Computed values

gaseous GeClI2, name: chlorodiiodogermyl radical by binary-encounter-Bethe (BEB) theory on Hartree-Fock orbitals with an ωB97M-V threshold (remark: this method missed its lab check) → peak value of the total electron ionisation cross-section Q_ion 16.3 Å²
gaseous ZnEt(SH), name: ethyl(sulfanyl)zinc by binary-encounter-Bethe (BEB) theory on Hartree-Fock orbitals with an ωB97M-V threshold (remark: this method missed its lab check) → peak value of the total electron ionisation cross-section Q_ion 12.4 Å²
gaseous Ru(C6H6)2, name: bis(benzene)ruthenium by binary-encounter-Bethe (BEB) theory on G0W0 levels//ωB97X-D3(BJ) (remark: not checked against measurements) → peak value of the total electron ionisation cross-section Q_ion 38.3 Å², incident electron energy at maximum ionization cross section 69 eV
gaseous Ru(allyl)I(CO)3, name: (allyl)tricarbonyliodoruthenium by binary-encounter-Bethe (BEB) theory on G0W0 levels//ωB97X-D3(BJ) (remark: not checked against measurements) → peak value of the total electron ionisation cross-section Q_ion 28.2 Å², incident electron energy at maximum ionization cross section 74 eV
gaseous CaH2, name: calcium dihydride by binary-encounter-Bethe (BEB) theory on G0W0 levels//ωB97X-D3(BJ) (remark: this method missed its lab check) → peak value of the total electron ionisation cross-section Q_ion 6.11 Å²
gaseous SiHClI, name: chloroiodosilyl radical by binary-encounter-Bethe (BEB) theory on G0W0 levels//ωB97X-D3(BJ) (remark: this method missed its lab check) → peak value of the total electron ionisation cross-section Q_ion 12.7 Å²
gaseous PO2I, name: iododioxophosphorus by binary-encounter-Bethe (BEB) theory on G0W0 levels//ωB97X-D3(BJ) (remark: this method missed its lab check) → peak value of the total electron ionisation cross-section Q_ion 10.2 Å²
gaseous InF2(OH), name: difluoro(hydroxo)indium by binary-encounter-Bethe (BEB) theory on Hartree-Fock orbitals with an ωB97M-V threshold (remark: this method missed its lab check) → peak value of the total electron ionisation cross-section Q_ion 7.11 Å²
gaseous NBr2, name: nitrogen dibromide by binary-encounter-Bethe (BEB) theory on Hartree-Fock orbitals with an ωB97M-V threshold (remark: this method missed its lab check) → peak value of the total electron ionisation cross-section Q_ion 9.33 Å²
gaseous GaEt, name: ethylgallium by binary-encounter-Bethe (BEB) theory on G0W0 levels//ωB97X-D3(BJ) (remark: this method missed its lab check) → peak value of the total electron ionisation cross-section Q_ion 10.0 Å²
gaseous ZrF4(SMe2), name: (dimethyl sulfide)tetrafluorozirconium by binary-encounter-Bethe (BEB) theory on G0W0 levels//ωB97X-D3(BJ) (remark: not checked against measurements) → peak value of the total electron ionisation cross-section Q_ion 17.7 Å², incident electron energy at maximum ionization cross section 92 eV
gaseous MoO2Cl(OEt), name: chloro(ethoxo)dioxomolybdenum by binary-encounter-Bethe (BEB) theory on G0W0 levels//ωB97X-D3(BJ) (remark: not checked against measurements) → peak value of the total electron ionisation cross-section Q_ion 17.6 Å², incident electron energy at maximum ionization cross section 84 eV
gaseous Ru(CO)4, name: tetracarbonylruthenium by binary-encounter-Bethe (BEB) theory on G0W0 levels//ωB97X-D3(BJ) (remark: not checked against measurements) → peak value of the total electron ionisation cross-section Q_ion 18.2 Å², incident electron energy at maximum ionization cross section 87 eV
gaseous SbMe2(OiPr), name: isopropoxodimethylantimony by binary-encounter-Bethe (BEB) theory on G0W0 levels//ωB97X-D3(BJ) (remark: this method missed its lab check) → peak value of the total electron ionisation cross-section Q_ion 22.0 Å²
gaseous SnF2(OH), name: difluoro(hydroxo)tin by binary-encounter-Bethe (BEB) theory on Hartree-Fock orbitals with an ωB97M-V threshold (remark: this method missed its lab check) → peak value of the total electron ionisation cross-section Q_ion 6.54 Å²
gaseous GaCl3(thf), name: trichloro(tetrahydrofuran)gallium by binary-encounter-Bethe (BEB) theory on G0W0 levels//ωB97X-D3(BJ) (remark: this method missed its lab check) → peak value of the total electron ionisation cross-section Q_ion 24.5 Å²